Simulation summary

| Compound | Space group | Functional | Bader volume averaged over Y sites [Å3] | Bader volume averaged over Rh sites [Å3] | Bader volume averaged over Sn sites [Å3] | Bader volume averaged over B sites [Å3] |
|---|---|---|---|---|---|---|
| Y₃Rh₉Sn₃B₂ | P6̄2m | r²SCAN | 13.6 | 18.0 | 16.5 | 8.5 |